Computed values

1. WSSe [No. 8], atomically thin sheet, 2-layer slab: DFT-LDA (remark: doubtful) EA 3.97 eV